Simulation summary

Crystal & Symmetry & System & Method & Remark & Result \\
\hline
reduced-density amorphous InGaZnO4 (ρ = 5.53 g cm⁻³) & - & Zn atom (bonded to 5 O at 1.88 to 2.47 Å), pristine, quenched model 3 & LAK on r2SCAN geometries & such values missed their lab check; a learned potential made the glass & ⁶⁷Zn quadrupolar coupling constant C_Q 21.8 MHz \\
the gas-phase reaction BiMe3 + NH3 → BiMe2(NH2) + CH4 & - & - & transition-state theory on PBE0-D3(BJ) & not checked against measurements; the barrier from the reactants' complex may be much higher & log10 of the pseudo-first-order rate constant in s⁻¹ at 100 Pa of co-reactant and 200 °C -15.3; log10 of the pseudo-first-order rate constant in s⁻¹ at 100 Pa of co-reactant and 300 °C -12.0; log10 of the pseudo-first-order rate constant in s⁻¹ at 100 Pa of co-reactant and 400 °C -9.7 \\
gas-phase reaction SnH2(NHMe2) → SnH2 + HNMe2 & - & - & CCSD(T)//PBE0-D3(BJ) & not checked against measurements & bond dissociation energy at 298 K (as an enthalpy) 104.6 kJ mol⁻¹ \\
monoclinic (P21/c) HfO2 with Al on 12.5% of the cation sites, Ce on 6.25% of the cation sites and compensating vacancies on 3.12% of the O sites & - & stress-free, one quasi-random Hf26Al4Ce2O62 cell & r2SCAN+rVV10 & not checked against measurements & pseudocubic short-axis length 5.083 Å; middle pseudocubic lattice parameter 5.125 Å; longest pseudocubic axis 5.279 Å \\
gas-phase dissociation Mo(EtCp)2H2⁻ → Mo(EtCp)2H + H⁻ & - & - & ωB97M-V//ωB97X-D3(BJ) & not checked against measurements; the ion is at best metastable & ΔE_diss(0 K) 1.50 eV \\
AlMo3 & Pm-3n, No. 223 & freestanding (100) thin film (t = 0.68 nm), 5-atomic-layer film, mixed Al–Mo termination at each surface & r2SCAN meta-GGA & not checked against measurements; magnetic here, unlike the bulk, perhaps spuriously & energy per atom relative to the bulk crystal at 0 K (excess atoms referenced to Al metal) 0.757 eV/atom; nominal-area surface energy γ (0 K, excess atoms at the chemical potential of bulk Al metal) 2.72 J/m2 \\
a-In–Ga–Zn–O with cation ratio In:Ga:Zn = 3:1:2 & - & Ga atom (bonded to 5 O; 2.85 Å from the defect) at interstitial H (charge -1; as a hydroxyl; nearest metals Zn at 2.5 Å, Ga at 2.9 Å, In at 2.9 Å, Ga at 2.9 Å and In at 3.0 Å) & r2SCAN meta-GGA & such values missed their lab check; a learned potential made the glass; it may ionize in a larger cell; metals trap two of the electrons, and in HSE06 such forms are almost never as stable as charge +1 & NQCC C_Q for Ga-71 -26.6 MHz; asymmetry ηQ of the quadrupole coupling tensor 0.27 \\
In dangling bond (back-bonded to two P and one O) near the Al2O3/In-terminated InP(001) interface & - & 0.3 Å into the InP from interface 2, the lower cation-terminated (001) face of InP against Al2O3, Fermi level at the VBM of InP, against H2 molecules & HISS & one site in one model; not checked against measurements & formation energy of the defect in charge state 0 relative to the same site passivated by hydrogen 0.51 eV; formation energy of the defect in charge state -1 relative to the same site passivated by hydrogen 2.43 eV \\
a-In–Ga–Zn–O with cation ratio In:Ga:Zn = 1:1:4 & - & O atom (bonded to 4 Zn; 2.98 Å from the defect) at an O vacancy holding one H (charge -1; as H on metal; the missing O was bonded to 1 In, 1 Ga and 2 Zn; nearest metals Zn at 1.6 Å, In at 1.6 Å, Zn at 2.1 Å, Zn at 2.4 Å and Ga at 2.9 Å) & LAK on r2SCAN geometries & such values missed their lab check; a learned potential made the glass; it may ionize in a larger cell; metals trap two of the electrons, and in HSE06 such forms are almost never as stable as charge +1 & ¹⁷O quadrupole coupling C_Q (eQV_zz/h) -2.38 MHz \\
homogeneous gas-phase protolytic reaction between AlCl3 and CH3OH producing Al(CH3O)Cl2 and HCl & - & - & collision-limit rate theory on PW6B95-D3(BJ)//ωB97X-D3(BJ) & the same calculation in ωB97M-V missed its lab check on rates; no saddle was found, and the real rate may be far lower; the pair may be trapped as a complex & log10 of an upper limit on the rate constant (cm³ molecule⁻¹ s⁻¹) at 100 °C in the high-pressure limit -11.7; log10 of an upper limit on the rate constant (cm³ molecule⁻¹ s⁻¹) at 200 °C in the high-pressure limit -11.2; log10 of an upper limit on the rate constant (cm³ molecule⁻¹ s⁻¹) at 300 °C in the high-pressure limit -10.9; log10 of an upper limit on the rate constant (cm³ molecule⁻¹ s⁻¹) at 400 °C in the high-pressure limit -10.7 \\
antipolar orthorhombic (Pbca) ZrO2 doped with 3.12 cat.% Ba, charge-compensated by oxygen vacancies on 1.56% of the O sites & - & Zr31BaO63 SQS supercell, one configuration, matched to the polar phase's (001) plane at -2% biaxial strain, own lowest-energy orientation & HSE06 on r2SCAN+rVV10 geometries & not checked against measurements & calculated Eg (counting any defect levels) 5.31 eV \\
monoclinic ZrO2(-111), hydroxylated (4.5 bridging OH per nm²) & - & tetrakis(dimethylamido)hafnium adsorbed on a full inhibitor layer of butylphosphonic acid (bound by BuPO3H2 + OH* → PC4H10O3* + H2O; 4.5 per nm²), 1.33 nm² surface unit cell, gas-phase pressure of 10 Pa & transition-state theory on r2SCAN+rVV10 & not checked against measurements; the reference layer relaxed to a lower form; with estimated vibrations & lg θeq for molecular adsorption at 250 °C, with no reactions considered -8.7 \\